Computed values

Crystal & System & Functional & Remark & Result \\
\hline
melt-quenched amorphous InGaZnO₄ (quench rate 270 K/ps) & O atom (bonded to 2 In, 1 Ga and 1 Zn; 2.59 Å from the defect) at an O vacancy holding one H (charge +1; as H on metal; the missing O was bonded to 2 In and 2 Zn; nearest metals Zn at 1.8 Å, Zn at 1.8 Å, In at 2.6 Å, In at 2.7 Å and Ga at 2.8 Å) & LAK on r²SCAN geometries & such values missed their lab check; a learned potential made the glass & ¹⁷O quadrupole coupling constant (C_Q) 2.84 MHz \\
amorphous SiO₂ surface bearing 4.1 OH groups per nm² & tricarbonyl(trimethylenemethane)ruthenium adsorbed on a full inhibitor layer of tris(dimethylamino)(methyl)silane (bound by SiMe(NMe2)3 + H* → SiC5H15N2* + C2H7N; 1.4 per nm²), less one molecule per cell,, 1.45 nm² slab cell, gas phase at 10 Pa & transition-state theory on r²SCAN+rVV10 & not checked against measurements; one patch of a glass that a learned potential made; the slab has a lower form; with estimated vibrations & lg θ_eq for molecular adsorption at 250 °C, with no reactions considered -6.8 \\